Calculations on Ir2MnGa [No. 123] with DFT-PBEsol yield a theoretical band gap Eg of 0.00 eV.